DFT results

## elementary step CH2C(O)CHCCH* + * → CH2CCHCCH* + O* on Mo(110)
RPBE//rev-vdW-DF2 results
activation barrier from the adsorbed reactant: 0.84 eV

## free-standing α-PbO2-type (Pbcn) TiO2(110) slab with 5 cation layers, orientation given in the axes of a 4.5 × 5.5 × 4.9 Å cell, both faces clean
r²SCAN+rVV10 results
remark: not checked against measurements
surface stress along the cell's 4.88 Å edge (positive if tensile): -4.86 N/m
surface stress perpendicular to the cell's 4.88 Å edge (positive if tensile): -2.29 N/m
magnitude of the shear surface stress along the cell's 4.88 Å edge: 0.00 N/m

## gas-phase DEA reaction ReO2F2 + e⁻ → ReOF2⁻ + O
B2GP-PLYP-D3(BJ)//ωB97X-D3(BJ) results
remark: not checked against measurements; a ground state's spin is unsure
thermochemical threshold energy at 0 K: 4.28 eV

## hydroxylated monoclinic HfO2(-111) surface (2.3 terminal OH/nm², 2.3 bridging OH/nm²), Ta atom (bonded to 5 N, and to O of the surface) of intact adsorbed Ta(NMe2)5, coverage 0.76 × 10¹⁴ cm⁻²
HSE06 ΔSCF on r²SCAN+rVV10 geometries results
remark: its lab check passed, but had no case like this; its calibration, in a metal, may not carry over; at best metastable, as a reacted form is lower; less sure for a transition metal in a compound
core-level Ta 4f7/2 binding energy (from the vacuum level of the adsorbate-free surface, calibrated to one measured line): 29.14 eV

## reaction Al(N(CH3)2)(C2H5)* → Al(N(CH3)2)* + C2H5* on Al-terminated γ-TiAl(110)
rev-vdW-DF2 results
remark: this method missed its lab check
activation barrier from the adsorbed reactant: 0.84 eV

## Ru (Fm-3m), Sc_Ru at the (111) intrinsic stacking fault
r²SCAN (VASP) results
relaxation volume (far from the fault): 6.3 Å³

## otherwise H-passivated (110) surface of Ge, band of the bend of GeH bonded to three Ge (4 modes per cell) at the reacting site before the step GeH3* → GeH* + H2(g) (at two bonded surface atoms (Ge-GeH3 and Ge-H)), computational cell 1.4 nm² in area
DFT (PBEsol) results
harmonic wavenumber (intensity-weighted mean): 537 cm-1

## Ir(111) substrate with a pseudomorphic Re coating, 2 ML coverage
r²SCAN+rVV10 results
work function: 5.20 eV
shortest distance from the first layer to substrate Ir: 2.71 Å
Bader charge per atom of the first layer: 0.31 e
magnitude of the top layer's Hirshfeld spin moment per atom: 0.00 μB
top layer's d-band centre relative to the Fermi level: -0.51 eV

## an isolated pair of neutral Be and In atoms, lowest electronic state found, relative to the separate atoms
scalar-relativistic CCSD(T) results
remark: not checked against measurements
interaction energy (0.125 Å apart): 8974.0 eV
interaction energy (0.15 Å apart): 6531.8 eV
interaction energy (0.2 Å apart): 3881.5 eV
interaction energy (0.25 Å apart): 2477.4 eV
interaction energy (0.3 Å apart): 1636.0 eV
interaction energy (0.35 Å apart): 1119.1 eV

## beta-Si3N4 (P6_3/m), complex formed by a C atom occupying a N lattice site and a Ge atom occupying a Si lattice site, charge +1, on the N site with 3 Si at 1.73 Å, atom: Ge with 3 N at 1.82 to 1.83 Å and 1 C at 1.95 Å, part of the defect
r²SCAN ΔSCF results
remark: such values missed their lab check
core-level Ge 2p binding-energy shift (relative to Ge on Si's site at charge 0): 0.28 eV
initial-state part of the Ge 2p shift (relative to Ge on Si's site at charge 0): 0.40 eV
final-state (screening) part of the Ge 2p shift (relative to Ge on Si's site at charge 0): -0.12 eV

## polar orthorhombic (Pca21) Hf0.5Zr0.5O2, (001) epitaxial film, biaxial strain of -1%, alloy modelled by one Hf16Zr16O64 SQS, spatially uniform switching by oxygen transit through the metal planes, via Pbcm
r²SCAN+rVV10 results
remark: not checked against measurements
switching barrier: 148.4 meV per formula unit
spontaneous polarization (half the charge switched along c): 66.4 μC/cm²

## a 2-atom Sn cluster on α-cristobalite SiO2(101) with 4.9 single silanols per nm², lowest form found, unreacted with the surface
r²SCAN+rVV10 results
remark: this method missed its lab check
binding energy per atom against isolated adatoms (positive if bound): 0.82 eV
energy to detach one atom as an isolated adatom: 1.64 eV
binding energy per atom against free atoms (positive if bound): 1.59 eV

## amorphous InZnO_x (In/Zn = 5/1), In atom (bonded to 6 O; 3.11 Å from the defect) at interstitial H (charge -1; as H on metal; nearest metals In at 1.8 Å, In at 2.6 Å, In at 2.7 Å, In at 3.0 Å and In at 3.1 Å)
r2SCAN meta-GGA results
remark: not checked against measurements; a learned potential made the glass; usually not the lowest form at this charge; without the cell's charged background, about 0.2 eV higher per unit of positive charge; with the core hole its sign may differ
initial-state In 1s binding-energy shift (relative to its element's mean in the defect-free film): -0.32 eV
initial-state In 1s binding-energy shift (relative to the same atom without the defect): 0.09 eV

## gas-phase dissociative ionization e⁻ + tBuCl → CH3CCl(CH2)CH3⁺ (rearranged) + H + 2 e⁻, parent molecule: tert-butyl chloride
r²SCAN-D4//ωB97X-D3(BJ) results
thermochemical threshold energy at 0 K: 11.08 eV

## rutile TiO2 with 1 Ti replaced by Al and 1 by Ta in a supercell of 8 formula units, lowest-energy configuration found, (110) film under -2% biaxial strain, space group Cm
DFT-LDA results
remark: not checked against measurements; for one orientation of the dopants
strain energy relative to the stress-free cell: 47.7 meV per formula unit
mean in-plane stress (positive if tensile): -13.0 GPa

## zinc-blende AlP (F-43m), Mg on Al's site
r²SCAN with HSE06 band edges + a polaron self-interaction correction results
remark: may be too deep; this method missed its lab check
transition level above valence band (0/-1): 0.49 eV
transition level below conduction band (0/-1): 1.79 eV